Simulation summary

Formula  Case  Theory  Remark  Result
amorphous SiO2 with 4.1 OH per nm²  reaction O-SiH2I* + H2O → O-SiH2(OH)* + HI (co-reactant's ligand exchange; following O-H* + SiH2I2 → O-SiH2I* + HI; the grafted Si is bonded to one O of the surface), 1.45 nm² cell  transition-state theory on ωB97M-V//r²SCAN+rVV10 with a CCSD(T) cluster correction  r2SCAN+rVV10 missed its lab check on barriers; one patch of a glass that a learned potential made  log₁₀ of the rate of crossing the barrier from the gas, per free site, in s⁻¹, at p = 1 Torr and T = 100 °C -4.1; log₁₀ of the rate of crossing the barrier from the gas, per free site, in s⁻¹, at p = 1 Torr and T = 200 °C -3.1; log₁₀ of the rate of crossing the barrier from the gas, per free site, in s⁻¹, at p = 1 Torr and T = 300 °C -2.4; log₁₀ of the rate of crossing the barrier from the gas, per free site, in s⁻¹, at p = 1 Torr and T = 400 °C -1.9; log10 of the rate coefficient in s⁻¹ for crossing the barrier out of the adsorbed state at 100 °C 0.6; log10 of the rate coefficient in s⁻¹ for crossing the barrier out of the adsorbed state at 200 °C 2.8
dimerized Si(100)-(2×1) with one terminal Si-H bond per dimer atom  etch step (*Si)2(*SiH)Si(OH) + HF(g) → (*Si)(*SiH)SiF(OH) + *SiH (HF breaking the Si-Si back bond), 1.18 nm² cell  transition-state theory on r²SCAN+rVV10  this method missed its lab check on barriers; a lower path may exist  base-10 logarithm of the reaction rate in s⁻¹ per unoccupied site, starting from the gaseous reactant at 1 Torr and 25 °C -17.0; base-10 logarithm of the reaction rate in s⁻¹ per unoccupied site, starting from the gaseous reactant at 1 Torr and 250 °C -8.6; base-10 logarithm of the reaction rate in s⁻¹ per unoccupied site, starting from the gaseous reactant at 1 Torr and 600 °C -4.1; common logarithm of the rate coefficient in s⁻¹ for crossing the barrier from the adsorbed state at 25 °C -15.7; common logarithm of the rate coefficient in s⁻¹ for crossing the barrier from the adsorbed state at 250 °C -3.7; common logarithm of the rate coefficient in s⁻¹ for crossing the barrier from the adsorbed state at 600 °C 2.7